formula	case	theory	remark	result
T-phase (P42/nmc) ZrO₂ (001) film with 6 layers of metal ions and vacuum on both sides	indexing cell 3.6 Å × 3.6 Å × 5.2 Å, NH₃ uptake of 1 per 26 Å² per side	r2SCAN+rVV10	not checked against measurements; the film left that phase as it relaxed, and what it became depends on the search; sensitive to the arrangement of H	spacing between cation layers 1 and 2 (counted from the face with the higher vacuum level) 2.636 Å; spacing between cation layers 2 and 3 (counted from the face with the higher vacuum level) 2.643 Å; spacing between cation layers 3 and 4 (counted from the face with the higher vacuum level) 2.640 Å; spacing between cation layers 4 and 5 (counted from the face with the higher vacuum level) 2.644 Å; spacing between cation layers 5 and 6 (counted from the face with the higher vacuum level) 2.627 Å
polar o-phase (Pca21) HfO₂ (001) film with 6 layers of metal ions and vacuum on both sides	polar axis ∥ c, bare, relaxed in-plane cell, as-cut areas, +/− faces defined by as-cut P	r2SCAN+rVV10	not checked against measurements; the film left that phase as it relaxed, and what it became depends on the search	spacing between cation layers 1 and 2 (counted from the polarization's positive face) 2.597 Å; spacing between cation layers 2 and 3 (counted from the polarization's positive face) 2.704 Å; spacing between cation layers 3 and 4 (counted from the polarization's positive face) 2.616 Å; spacing between cation layers 4 and 5 (counted from the polarization's positive face) 2.704 Å; spacing between cation layers 5 and 6 (counted from the polarization's positive face) 2.597 Å
a free-standing (011) film of 8 cation layers cut from polar orthorhombic (Pca21) Hf0.5Zr0.5O2	polar axis c, Hf and Zr in alternate planes, 1×2 cell, with 1 × (OH⁻ added on the positive face and H⁺ added on the negative face) per 75 Å² cell	r2SCAN+rVV10	not checked against measurements	spacing between cation layers 1 and 2 (counted from the polarization's positive face) 1.301 Å; spacing between cation layers 2 and 3 (counted from the polarization's positive face) 2.118 Å; spacing between cation layers 3 and 4 (counted from the polarization's positive face) 1.646 Å; spacing between cation layers 4 and 5 (counted from the polarization's positive face) 1.890 Å; spacing between cation layers 5 and 6 (counted from the polarization's positive face) 1.720 Å; spacing between cation layers 6 and 7 (counted from the polarization's positive face) 1.961 Å